DFT results

Q: What does MACE-MPA-0 (machine-learned potential) give for cubic N1 Nd3 Sr1 (No. 221)?
A: The longitudinal sound velocity vl (polycrystalline) is 3.612 km/s, the transverse elastic wave velocity in the polycrystal is 1.995 km/s and the elastic-constant Debye temperature TD is 215.7 K.

Task: estimate the PET-OMAD-S (machine-learned potential) result for cubic Ga3 Y1 (No. 221).
Answer: longitudinal sound velocity vl (polycrystalline) 4.644 km/s, transverse elastic wave velocity in the polycrystal 2.748 km/s and elastic-constant Debye temperature TD 341.8 K

Q: What does PBEsol give for trigonal As5 Ga6 N1 (No. 157)?
A: The longitudinal sound velocity vl (polycrystalline) is 5.067 km/s, the transverse elastic wave velocity in the polycrystal is 2.894 km/s and the elastic-constant Debye temperature TD is 351.1 K.

Task: estimate the PBEsol result for rhombohedral Cr3 Hf1 Mo1 Zr1 (No. 160).
Answer: longitudinal sound velocity vl (polycrystalline) 5.509 km/s, transverse elastic wave velocity in the polycrystal 2.620 km/s and elastic-constant Debye temperature TD 353.5 K

Task: estimate the PBEsol result for PdSi2P3 (Imm2).
Answer: longitudinal sound velocity vl (polycrystalline) 6.721 km/s, transverse elastic wave velocity in the polycrystal 3.578 km/s and elastic-constant Debye temperature TD 453.1 K

Q: What does PBEsol give for monoclinic Cu2 Lu2 S5 Se1 Sr2 (No. 8)?
A: The longitudinal sound velocity vl (polycrystalline) is 4.287 km/s, the transverse elastic wave velocity in the polycrystal is 2.425 km/s and the elastic-constant Debye temperature TD is 292.8 K.

Task: estimate the PBEsol result for MgCd2Pd3Zn2 (Immm).
Answer: longitudinal sound velocity vl (polycrystalline) 4.348 km/s, transverse elastic wave velocity in the polycrystal 2.141 km/s and elastic-constant Debye temperature TD 286.1 K

Task: estimate the PET-OMAD-S (machine-learned potential) result for VRh3 (Pm-3m).
Answer: longitudinal sound velocity vl (polycrystalline) 6.536 km/s, transverse elastic wave velocity in the polycrystal 3.782 km/s and elastic-constant Debye temperature TD 528.6 K